First-principles data

With r²SCAN, we obtain for Ga2Mg2BaN4 (P4/m) a calculated E_gap of 2.16 eV.
Calculations on NbAg (P4/nmm) with r²SCAN yield a calculated E_gap of 0.00 eV.
With HSE06+D3, we obtain for BeIF (P2_1/c) a calculated E_gap of 6.09 eV.
With HSEsol, we obtain for AlBAs2 (I-42d) a calculated E_gap of 1.32 eV.
Calculations on Cr4Tl3F13 (I4/mmm) with HSE06 yield a calculated E_gap of 3.50 eV.
Calculations on InRbTe2 (I4/mcm) with HSEsol yield a calculated E_gap of 1.84 eV.
With r²SCAN, we obtain for PdMn2 (I4/mmm) a calculated E_gap of 0.00 eV.
With HSE06, we obtain for Bi2Ge2Te5 (P3m1) a calculated E_gap of 0.54 eV.
With HSE06, we obtain for BeAlPTe (Pmn21) a calculated E_gap of 2.40 eV.
Calculations on Y2Mn3Ru (P63/mmc) with r²SCAN yield a calculated E_gap of 0.00 eV.
Calculations on manganese(II) selenate (Cmcm) with r2SCAN+rVV10 yield a calculated E_gap of 1.73 eV.
Calculations on SrY2TiO6 (P21) with r2SCANh yield a calculated E_gap of 4.75 eV.
Calculations on CuSi4P3 (Pmm2) with HSE06 with spin-orbit coupling yield a calculated E_gap of 0.22 eV.
With PBEsol, we obtain for Ag2MgNd (R-3m) (remark: 4f levels left out) a calculated E_gap of 0.00 eV.
Calculations on B4O3N2 (Imm2) with HSE06 yield a calculated E_gap of 7.03 eV.
Calculations on K2Ag4S3 (C2/m) with r²SCAN yield a calculated E_gap of 0.38 eV.